DFT results

ScTaCo₄Ga₂ in P-6m2 / r2SCAN / formation energy per atom -0.23 eV per atom
Ca₈Pd₅AuZn₂ in Fmm2, 50% unlike-species pairs, Fmm2 ordering / HSE06 / near-Fermi-level density of states (DOS, window half-width ≈ 0.4 eV) 0.386 states/eV per atom